DFT results

r2SCAN ΔSCF on HSE06 geometries predicts that a Si atom (bonded to 3 O at 1.66 to 1.70 Å and 1 Si at 2.39 Å; 1.5 Å from the defect's centre; 1.9 Å into the amorphous SiO2 from the interface) at an O vacancy (charge 0; 3.1 Å into the amorphous SiO2 from the interface) in a stack of SiO2/4H-SiC(11-20) interface (remark: atoms' shifts narrowly missed their lab check; one small model of the interface; the frozen core made Si's shifts 12% too large in test molecules) has a Si 2p core-level shift (CLS) referenced to the same atom in the defect-free cell of -0.67 eV.
RPBE ΔSCF on r2SCAN+rVV10 geometries predicts that a surface Ta atom (bonded to H and 3 N, and to C of the adsorbate; level with the adsorbate-free surface's top heavy atom) beside reacted HCOOH (split into CH2O (on Ta) and O (on Ta)) on bare θ-TaN(0001), ending in Ta (coverage 1.12 per nm²) (remark: its lab check passed, but had no case like this; the surface is metastable, as it has a lower form; its calibration, in a metal, may not carry over; other products may be lower) has a Ta 4f7/2 core-level binding energy (CLBE, Fermi-level reference, aligned to one measured peak) of 22.74 eV.
HSE06 ΔSCF on r2SCAN+rVV10 geometries predicts that a Cl atom (bonded to 3 Zn of the surface) of reacted SiMe3Cl (split into C3H9FSi (with F from the slab, with no bond to the surface) and Cl (on Zn)) on fluorinated wurtzite ZnO(0001), with 5.6 bridging F per nm² (coverage 0.92 per nm²) (remark: not checked against measurements; the slab has an unscreened polarization field; other products may be lower) has a shift in chlorine 2p3/2 binding energy from that of chlorine bonded to silicon in trimethylchlorosilane (TMCS) vapor of -0.99 eV.
RPBE gives Sn at the [1-10] Σ11 (113) symmetric tilt grain boundary in bcc Mo (1 solute atom per 0.99 nm²) (remark: only its sign in r2SCAN was checked against measurements) a Δ(2γ_int) per solute atom in the Rice-Wang model, solute at its most stable site on either fracture surface (negative = embrittling) of -1.44 eV.